Simulation summary

LaNiCu₂ (space group No. 160) | PET-OMat-S (machine-learned potential) | lowest optical phonon at the zone centre (negative if imaginary): 72.72 cm⁻¹
NaAgC₂ (space group No. 123), (110) surface plane, 13.1 Å slab | HSE06 | calculated band gap: 2.56 eV